First-principles data

At the r²SCAN level, YMg5Rh6 (Cmmm) shows an Y 4d partial density of states at the Fermi level per eV per Y atom of 0.24 and a Rh 4d partial density of states at the Fermi level per eV per Rh atom of 0.55.
At the r²SCAN level, CaRhPd2Ga4 (R-3m) shows a Ca 3d partial density of states at the Fermi level per eV per Ca atom of 0.33, a Rh 4d partial density of states at the Fermi level per eV per Rh atom of 0.70, a Pd 4d partial density of states at the Fermi level per eV per Pd atom of 0.27, a Ga 4s partial density of states at the Fermi level per eV per Ga atom of 0.071 and a Ga 4p partial density of states at the Fermi level per eV per Ga atom of 0.36.
According to r²SCAN, Ba2Au4InSn3 (P-4m2) has a Ba 5d partial density of states at the Fermi level per eV per Ba atom of 0.51, an Au 5d partial density of states at the Fermi level per eV per Au atom of 0.10, an In 5s partial density of states at the Fermi level per eV per In atom of 0.098, an In 5p partial density of states at the Fermi level per eV per In atom of 0.50, a Sn 5s partial density of states at the Fermi level per eV per Sn atom of 0.049 and a Sn 5p partial density of states at the Fermi level per eV per Sn atom of 0.54.
At the r²SCAN level, Y3RhIr2In2Ge (Amm2) shows a Ge 4p partial density of states at the Fermi level per eV per Ge atom of 0.49.
According to r²SCAN, LaPt4Zn6 (P-6m2) has a La 5d partial density of states at the Fermi level per eV per La atom of 0.55, a La 4f partial density of states at the Fermi level per eV per La atom of 0.061, a Pt 5d partial density of states at the Fermi level per eV per Pt atom of 0.14 and a Zn 3d partial density of states at the Fermi level per eV per Zn atom of 0.007.
According to r²SCAN, Zr6RhSb2 (P-62m) has a Zr 4d partial density of states at the Fermi level per eV per Zr atom of 0.76, a Rh 4d partial density of states at the Fermi level per eV per Rh atom of 0.27, a Sb 5s partial density of states at the Fermi level per eV per Sb atom of 0.006 and a Sb 5p partial density of states at the Fermi level per eV per Sb atom of 0.061.
According to r2SCAN+rVV10, Ca2LaSb2 (P-3m1) has a La 5d partial density of states at the Fermi level per eV per La atom of 1.55, a La 4f partial density of states at the Fermi level per eV per La atom of 0.17, a Ca 3d partial density of states at the Fermi level per eV per Ca atom of 0.63, a Sb 5s partial density of states at the Fermi level per eV per Sb atom of 0.004 and a Sb 5p partial density of states at the Fermi level per eV per Sb atom of 0.048.
According to r²SCAN, ThSiS (I4/mmm) has a Th 6d partial density of states at the Fermi level per eV per Th atom of 0.12, a Th 5f partial density of states at the Fermi level per eV per Th atom of 0.11, a Si 3p partial density of states at the Fermi level per eV per Si atom of 0.16 and a S 3p partial density of states at the Fermi level per eV per S atom of 0.020.